DFT results

Formula; Symmetry; System; Method; Remark; Result
bixbyite indium oxide; -; substitutional gadolinium on the indium site (Gd_{In}), C2 site of the In sublattice, no net charge; HSE06 (partly with r2SCAN force constants) + T-matrix and Boltzmann transport; the same calculation in r2SCAN missed its lab check; defect concentration at which κ_latt(300 K) is 10% below its defect-free value 2.6e+20 cm⁻³
titanium disilicide; Fddd; suspended (001)-oriented film, 1.07 nm in thickness,, a < b < c setting, 5 atomic layers thick, ordered Cl adlayer on the top surface at 5.1 atoms/nm², T = 300 K, transport along [100]; PBEsol on rescaled r2SCAN geometries; not checked against measurements; "width-normalized ballistic conductance 5.27 G₀/nm; area-normalized ballistic conductance 0.385 ×10¹⁵ S/m²; bulk-normalized ballistic conductance per area 0.572; electrical conductivity normalized to the bulk value for the same constant relaxation time 0.379"